Simulation summary

polar Pca2₁ ZrO$_2$ containing Sr on 3.12% of cation sites together with compensating O-site vacancies on 1.56% of O sites, stress-free, one quasi-random Zr31SrO63 cell, uniform polarization reversal with the polar and spacer layers swapping roles
functional: LDA
remark: the same calculation in r2SCAN+rVV10 missed its lab check; real films switch at far lower fields
intrinsic E$_c$ from the steepest slope of the path (forward): 8.4 MV/cm
intrinsic coercive field from the maximum slope of the switching path, backward: 6.5 MV/cm

polar orthorhombic (space group No. 29) ZrO$_2$ co-substituted with La (6.25% of cation sites) and Ce (3.12% of cation sites) plus compensating O-site vacancies (1.56% of O sites), stress-free, one quasi-random Zr29La2CeO63 cell, uniform polarization reversal with the polar and spacer layers swapping roles
functional: LDA
remark: the same calculation in r2SCAN+rVV10 missed its lab check; real films switch at far lower fields
intrinsic E$_c$ from the steepest slope of the path (forward): 6.6 MV/cm
intrinsic coercive field from the maximum slope of the switching path, backward: 4.1 MV/cm